Simulation summary

## a single Mn adatom on Cu(111)
DFT (PBEsol) results
remark: the same calculation in r2SCAN+rVV10 missed its lab check on metal adatoms
adsorption energy relative to the free atom (negative = bound): -2.848 eV